Computed values

compound; case; functional; remark; result
NH₂- and NH-covered beta-phase Si₃N₄(0001) (6.0 and 6.0 per nm², respectively); "N atom (in C2H10HfN3; bonded to 2 C and Hf; accepting an H bond from N) of the adsorbed product of the step N-Hf(NH2)(NMe2)2* + NH3 → N-Hf(NH2)2(NMe2)* + HNMe2 (earlier: Hf(NMe2)4 binds at N-H and loses NMe2 as HNMe2, then NH3 replaces the grafted group's NMe2 with NH2, releasing HNMe2), θ = 0.67 nm⁻²"; r²SCAN ΔSCF on r²SCAN+rVV10 geometries; "not checked against measurements; the product may have lower forms"; "core-level N 1s binding-energy shift (relative to N bonded to 2 C and Hf in gaseous Hf(NMe2)4) -1.72 eV; initial-state part of the N 1s shift (relative to N bonded to 2 C and Hf in gaseous Hf(NMe2)4) -0.92 eV; final-state (screening) part of the N 1s shift (relative to N bonded to 2 C and Hf in gaseous Hf(NMe2)4) -0.80 eV"
amorphous SiO2 with 4.1 Si-CH3 per nm²; "N atom (in a molecule with no bond to the surface; bonded to 2 C and Hf; one of 3 alike) of intact adsorbed HfCp(NMe2)3, coverage 0.69 per nm²"; PBEsol ΔSCF on r²SCAN+rVV10 geometries; "not checked against measurements; one small patch, and a learned potential made the glass"; core-level N 1s binding-energy shift (relative to N bonded to 2 C and Hf in gaseous HfCp(NMe2)3) -0.88 eV
hydroxylated m-HfO₂(1̄11) slab with 2.3 singly coordinated and 2.3 bridge-bonded OH groups per nm² of surface; "N atom (in C6H17HfN2O; bonded to 2 C and Hf, and to Hf of the surface) of the adsorbed product of the step O-Hf(NEtMe)3* + H2O → O-Hf(NEtMe)2(OH)* + HNEtMe (earlier: Hf(NEtMe)4 binds at O-H and loses NEtMe as HNEtMe), θ = 0.76 nm⁻²"; HSE06 ΔSCF on r²SCAN+rVV10 geometries; "not checked against measurements; the product may have lower forms"; core-level N 1s binding-energy shift (relative to N bonded to 2 C and Hf in gaseous Hf(NEtMe)4) 0.32 eV
GaN; boron substitutional on gallium paired with the hydrogen interstitial (B_Ga–Hᵢ), charge +1, atom: N with 1 B at 1.52 Å and 3 Ga at 2.03 to 2.05 Å, 1.5 Å from the defect; r²SCAN ΔSCF; such values missed their lab check; "core-level N 1s binding-energy shift (relative to the perfect crystal) 0.98 eV; initial-state part of the N 1s shift (relative to the perfect crystal) 0.94 eV; final-state (screening) part of the N 1s shift (relative to the perfect crystal) 0.04 eV"
clean amorphous InGaZnO₄ surface; N atom (bonded to 2 C, and to Zn of the surface) of intact adsorbed pyridine, θ = 0.86 nm⁻²; r²SCAN ΔSCF on r²SCAN+rVV10 geometries; "not checked against measurements; one small patch, and a learned potential made the glass"; "core-level N 1s binding-energy shift (relative to N bonded to 2 C in gaseous pyridine) 1.45 eV; initial-state part of the N 1s shift (relative to N bonded to 2 C in gaseous pyridine) 2.88 eV; final-state (screening) part of the N 1s shift (relative to N bonded to 2 C in gaseous pyridine) -1.43 eV"
Ru(0001), with a quarter layer of O in hcp hollows (2×2); N atom (bonded to H and 2 C, and to Ru of the surface) of intact adsorbed HNMe2, coverage 0.99 per nm²; RPBE ΔSCF on r²SCAN+rVV10 geometries; not checked against measurements; core-level N 1s binding-energy shift (relative to N bonded to H and 2 C in gaseous HNMe2, after adding the adsorbate-free surface's work function) -0.03 eV
c-BN; carbon substitutional on boron paired with the hydrogen interstitial (C_B–Hᵢ), charge 0, atom: N with 1 C at 1.48 Å and 3 B at 1.53 to 1.60 Å, 1.5 Å from the defect; PBEsol ΔSCF on r²SCAN geometries; such values missed their lab check; core-level N 1s binding-energy shift (relative to the perfect crystal) 0.91 eV